Simulation summary

With PET-OMat-S (machine-learned potential), we obtain for a neutral vacant vanadium site in Hf3VCN3 (space group Amm2) (32-atom host supercell, chemical potentials taken from the elemental phases) a formation energy E_f of 2.2 eV.
With HISS, we obtain for the (001) surface of Pb4CdS5 (space group I4/m) (film 8.8 angstroms in thickness) a calculated minimum direct band gap of 2.124 eV.
With PBEsol, we obtain for the (001) surface of Mg5Pt6In (space group Immm) (6.3 Å film) a workfunction of 4.3 eV.
With sX-LDA, we obtain for InGaAl4P6 (space group P1) a calculated bandgap energy of 1.9 eV.
With HISS, we obtain for the (100) surface of BaNiAuP (space group P4/nmm) (film 5.8 angstroms in thickness) a calculated bandgap energy of 0.0 eV.
With HSE06+D3(BJ), we obtain for Br on the Te site (next to 3 In) in In3GaTeSe3 (space group Cm) (1/6 substitution) a calculated widest DOS gap near the Fermi level EF of 0.783 eV and a calculated HOMO-LUMO energy gap ΔEHL of 0.000 eV.
With v2-sregTM, we obtain for In substituting for Mg in MgVO3 (space group Cmcm) (1 in 6) a total spin moment per cell of 7.076 Bohr magnetons and a largest on-site spin moment of 1.118 Bohr magnetons.
Calculations on Ge on the Co site in CsCl-type CoFe (1/16 substitution) with BEEF-vdW (remark: doubtful: it includes the strain energy of another functional's geometry) yield an energy of substitution of 0.6 eV.